Task: estimate the transition-state theory on r2SCAN+rVV10 (no better than guessing on published processes) result for the initial uptake of MoOCl4 with no inhibitor on TiN(111), with a full layer of F in the places of the next N versus amorphous SiO2 with 4.1 OH per nm² (P$_{prec}$ = 10 Pa) (remark: this method missed its lab check on sticking probabilities; first steps on ideal surfaces, not a film's selectivity; one patch of a glass that a learned potential made; the slab has a lower form; this approach missed its lab check on selectivity).
Answer: log10 of the uptake rate on F-covered TiN over that on SiO2 (250 °C) 1.2, log10 of the uptake rate on F-covered TiN over that on SiO2 (400 °C) 1.8 and log10 of the uptake rate on F-covered TiN over that on SiO2 (550 °C) 1.6